Calculated properties

DFT (r2SCAN) gives Nb2CN [Pmmn] a density of states within about 0.2 eV of the Fermi level of 0.388 states/eV per atom.
DFT-PBEsol gives ordered Sn0.25Si0.75 [Cmcm] ((100)-plane biaxial strain: -1.5%) a density of states within about 0.2 eV of the Fermi level of 0.213 states/eV per atom and a mean in-plane stress, positive in tension of -1.673 GPa.
DFT (r2SCAN) predicts that K2MnI5Br [I4mm] (in the Rb2MnI5Br lattice) has a density of states within about 0.2 eV of the Fermi level of 0.312 states/eV per atom, a spin polarisation near the Fermi level of 35.01 % and a largest spin moment on one atom of 3.644 μB.
DFT (r2SCAN) gives Nb8Ga intermetallic [Fmmm] a density of states within about 0.2 eV of the Fermi level of 0.885 states/eV per atom.
DFT (r2SCAN) predicts that Ru2AlNi intermetallic [Pmm2] has a density of states within about 0.2 eV of the Fermi level of 0.615 states/eV per atom, a mean Fermi velocity of 3.464 10⁵ m/s, a Drude plasma energy (mean over directions) of 4.346 eV and a resistivity times mean free path, ρλ (mean over directions) of 11.40 10⁻¹⁶ Ω m².
rev-vdW-DF2 gives Ta2Mo intermetallic [Cmcm] a density of states within about 0.2 eV of the Fermi level of 0.831 states/eV per atom.
hybrid DFT (HSE06) gives the indium selenide In2Se [R-3m] (in the In2S lattice) a density of states within about 0.2 eV of the Fermi level of 0.265 states/eV per atom.
hybrid DFT (HSE06) predicts that VMnGa [I4mm] (+1.5% uniaxial strain along [001], other dimensions held) has a density of states within about 0.2 eV of the Fermi level of 0.554 states/eV per atom, a mean Fermi velocity of 4.231 10⁵ m/s, an energy relative to the unstrained cell of 2.364 meV/atom and a uniaxial stress, positive in tension of 3.732 GPa.